Q: What does hybrid DFT (HSE06) give for Au6Cu3Ga2(1 0 0) surface (P-1) (film thickness 9.1 Å)?
A: The workfunction is 4.63 eV.

Task: estimate the MS1 result for an I dopant on a Te site (ITe) (6-fold site) in a sheet of Bi3Te4 (25% I doping) (remark: doubtful).
Answer: workfunction 4.44 eV

Q: What does r²SCAN+D3(BJ)-ATM give for MgPd2Sc3(1 1 0) surface (P4/mmm) (film thickness 4.7 Å)?
A: The workfunction is 3.56 eV.

Task: estimate the DFT-PBEsol result for CoHfSi2Zr(0 1 0) surface (C2/m) (film thickness 7.7 Å).
Answer: workfunction 4.31 eV